DFT results

According to EAM (force field), Zr3Ag (space group Pm-3m) ((001) biaxial strain, ε = -0.5%) has a lowest optical phonon at the zone centre (negative if imaginary) of 118.9 cm⁻¹.
According to PET-OMat-S (machine-learned potential), Nb3AsP2 (space group Imm2) has a lowest optical phonon at the zone centre (negative if imaginary) of 62.78 cm⁻¹.
At the SevenNet-0 (machine-learned potential) level, ZnHgSeTe (space group Pmm2) shows a lowest optical phonon at the zone centre (negative if imaginary) of 34.30 cm⁻¹.
According to GGA-PBEsol, PbSnS2 (space group R-3m) has a lowest optical phonon at the zone centre (negative if imaginary) of 46.88 cm⁻¹.
At the GGA-PBEsol level, LaLuAl2O6 (space group R32) shows a lowest optical phonon at the zone centre (negative if imaginary) of -124.4 cm⁻¹.
According to LDA, HfSSe (space group P3m1) has a lowest optical phonon at the zone centre (negative if imaginary) of 108.3 cm⁻¹.
According to GGA-PBEsol, AuAlGa (space group F-43m) has a lowest optical phonon at the zone centre (negative if imaginary) of 159.3 cm⁻¹.
At the PET-MAD-S 1.6 (machine-learned potential) level, rutile tin(IV) oxide (space group P42/mnm) ((110) biaxial strain, ε = -2.4%) shows a lowest optical phonon at the zone centre (negative if imaginary) of 31.37 cm⁻¹.
According to PET-OMAD-S (machine-learned potential), In5AlN3Sb3 (space group Pm) has a lowest optical phonon at the zone centre (negative if imaginary) of -26.41 cm⁻¹.
According to r²SCAN, ZrSn3C4 (space group P-43m) (uniaxial strain ε = +1.5% along [001]) has a lowest optical phonon at the zone centre (negative if imaginary) of 130.9 cm⁻¹ and a mean electronic relative permittivity of 10.18.
At the GGA-PBEsol level, Zr2HfCN2 (space group I4/mmm) shows a lowest optical phonon at the zone centre (negative if imaginary) of 159.7 cm⁻¹.
At the SevenNet-0 (machine-learned potential) level, mercuric phosphide (space group Pn-3m) shows a lowest optical phonon at the zone centre (negative if imaginary) of -154.5 cm⁻¹.
According to GFN1-xTB (tight binding), Ga5AlP2As4 (space group R3) has a lowest optical phonon at the zone centre (negative if imaginary) of 54.69 cm⁻¹.
At the r2SCAN+D3(BJ) level, KLiSe (space group P4/nmm) (uniaxial strain ε = -0.8% along [100]) shows a lowest optical phonon at the zone centre (negative if imaginary) of 93.79 cm⁻¹, a mean electronic relative permittivity of 3.731 and a long-wavelength refractive index (mean over directions) of 1.932.
According to MACE-MPA-0 (machine-learned potential), Pb2TiSnO6 (space group Pmm2) has a lowest optical phonon at the zone centre (negative if imaginary) of -41.35 cm⁻¹.
According to PET-OMat-S (machine-learned potential), WSeO6 (space group P6/mmm) has a lowest optical phonon at the zone centre (negative if imaginary) of -167.3 cm⁻¹.
According to r²SCAN, Ti2CSn MAX phase (space group P63/mmc) has a lowest optical phonon at the zone centre (negative if imaginary) of 70.54 cm⁻¹.
At the MACE-MPA-0 (machine-learned potential) level, Sr2RuZrO6 (space group I4/m) shows a lowest optical phonon at the zone centre (negative if imaginary) of -44.42 cm⁻¹.
According to GGA-PBE, In2NAs (space group P-4m2) has a lowest optical phonon at the zone centre (negative if imaginary) of 67.93 cm⁻¹.
According to r²SCAN, an atomically thin sheet of tantalum(IV) selenide has a lowest optical phonon at the zone centre (negative if imaginary) of 146.5 cm⁻¹.
According to GGA-PBEsol, K2TlBiCl6 (space group Fm-3m) has a lowest optical phonon at the zone centre (negative if imaginary) of -63.09 cm⁻¹.
At the r²SCAN level, InGa2Al3Sb6 (space group Pm) shows a lowest optical phonon at the zone centre (negative if imaginary) of 37.78 cm⁻¹.
At the EAM (force field) level, CuAl (space group P-6m2) (uniaxial strain ε = -2.25% along [0001]) shows a lowest optical phonon at the zone centre (negative if imaginary) of 161.6 cm⁻¹.
According to PBE+D4, HgZnTe2 (space group P-4m2) (-1.5% uniaxial strain along [110]) has a lowest optical phonon at the zone centre (negative if imaginary) of -102.0 cm⁻¹.